Computed values

formula; case; method; remark; binding energy with an adjacent hafnium vacancy, positive when binding is favorable [eV]; vacancy-mechanism activation energy referenced to Hf self-diffusion, ΔE_m − E_b with E_b positive for attraction [eV]
substitutional P on the Hf site in amorphous Hf41Si11N48; average over sites; PBEsol on r2SCAN geometries; "not checked against measurements; a learned potential made the glass; some hops differ from the host atom's; only 1 site gave a value; sites were chosen for an easy hop of the host's atom"; 0.11; 0.14